DFT results

| Compound | Space group | Case | Functional | Remark | As 3d initial-state CLS vs. defect-free bulk [eV] |
|---|---|---|---|---|---|
| zinc-blende AlAs | F-43m | point defect As_Al, charge 0, atom: As with 4 As at 2.59 to 2.61 Å, part of the defect | r²SCAN ΔSCF | such values missed their lab check | 1.36 |